Simulation summary

Task: estimate the TPSS result for Ca3Rh4Sn13 (Pm-3n).
Answer: electronic DOS in a window of about ±0.4 eV centered on the Fermi energy 0.407 states/eV per atom

Q: What does DFT (PBE) give for Ga at the Al position (Ga_Al) in trigonal ZnAl2 (P-3m1, #164) (5.56% gallium-substituted, -3% equibiaxial strain in (0001) ∥ cubic {111})?
A: The electronic DOS in a window of about ±0.4 eV centered on the Fermi energy is 0.325 states/eV per atom.

Task: estimate the DFT (PBEsol) result for orthorhombic ordered SrNiSi0.5Ge0.5 (Pmm2, #25).
Answer: electronic DOS in a window of about ±0.4 eV centered on the Fermi energy 0.801 states/eV per atom

Q: What does r2SCAN meta-GGA give for monoclinic Hf5ZrTiN7 (Cm, #8)?
A: The electronic DOS in a window of about ±0.4 eV centered on the Fermi energy is 0.317 states/eV per atom.

Task: estimate the DFT (PBEsol) result for Mn2Fe3Co3 (R-3m).
Answer: electronic DOS in a window of about ±0.4 eV centered on the Fermi energy 1.019 states/eV per atom, spin polarisation near the Fermi level 20.47 %, largest single-site spin moment (m_max) 2.530 μ_B and mixing energy relative to MnFe3 and MnCo3 in the R-3m structure -35.49 meV atom⁻¹

Task: estimate the r2SCAN+D3(BJ)-ATM result for tetragonal VTaC2 (P4/mmm, #123).
Answer: electronic DOS in a window of about ±0.4 eV centered on the Fermi energy 0.491 states/eV per atom

Q: What does DFT (PBE) give for Cu at the Co position (Cu_Co) in orthorhombic Co2NiSi6 (Immm, #71) (12.5% Cu doping)?
A: The electronic DOS in a window of about ±0.4 eV centered on the Fermi energy is 0.204 states/eV per atom.

Task: estimate the r2SCAN meta-GGA result for B2 CoFe (Pm-3m, #221).
Answer: electronic DOS in a window of about ±0.4 eV centered on the Fermi energy 0.380 states/eV per atom, spin polarisation near the Fermi level -28.44 % and largest single-site spin moment (m_max) 3.035 μ_B
When CoFe (Pm-3m) is measured, the ordered moment is 3 μB (CuZn type, for Fe, ordered state).

Q: What does r2SCAN meta-GGA give for monoclinic Si3GeCSn (Cm, #8) (remark: doubtful)?
A: The electronic DOS in a window of about ±0.4 eV centered on the Fermi energy is 0.121 states/eV per atom.

Q: What does DFT (PBE) give for Sb at the Sn position (Sb_Sn) in rhombohedral cadmium tin phosphide (R3m, #160) (1 of 7 replaced)?
A: The electronic DOS in a window of about ±0.4 eV centered on the Fermi energy is 0.207 states/eV per atom.

Q: What does optB88-vdW give for a neutral vacant Se site (Va_Se) (next to 1 Hf and 2 Ti) in monoclinic Hf2TiSe6 (C2/m, #12) (27-atom supercell)?
A: The electronic DOS in a window of about ±0.4 eV centered on the Fermi energy is 0.389 states/eV per atom.

Task: estimate the PW91 result for orthorhombic Ti3TaSi4 (Pmmm, #47).
Answer: electronic DOS in a window of about ±0.4 eV centered on the Fermi energy 0.582 states/eV per atom

Q: What does revPBE give for In at the Sn position (In_Sn) (site 1 of 4) in rhombohedral ordered Sn0.5Ge0.125Si0.375 (R3m, #160) (+1% equibiaxial strain parallel to (0001), In doping level 6.25%)?
A: The electronic DOS in a window of about ±0.4 eV centered on the Fermi energy is 0.200 states/eV per atom.

Q: What does DFT (PBEsol) give for a neutral vacant Ge site (Va_Ge) (3-fold site) in monoclinic Ge2Si3C3Sn2 (Cm, #8) (30-atom supercell)?
A: The electronic DOS in a window of about ±0.4 eV centered on the Fermi energy is 0.179 states/eV per atom.

Task: estimate the DFT (PBE) result for a neutral native N interstitial (N_i) in tetragonal TaNbN (P4/nmm, #129) (24-atom supercell).
Answer: electronic DOS in a window of about ±0.4 eV centered on the Fermi energy 0.484 states/eV per atom

Task: estimate the rVV10 result for N at the C position (N_C) (site 5 of 5) in trigonal Sn6C5Ge (P3m1, #156) (1 of 15 replaced).
Answer: electronic DOS in a window of about ±0.4 eV centered on the Fermi energy 0.266 states/eV per atom